DFT results

With r2SCAN with HSE06 band edges, we obtain for Al on Zn's site in Zn4P6N12S in I-43m (in equilibrium with the phases into which the crystal would decompose) a defect formation energy at the valence band maximum (q = +1) of -2.77 eV, a defect formation energy at the valence band maximum (q = 0) of 2.20 eV and a defect formation energy at the valence band maximum (q = -1) of 7.25 eV.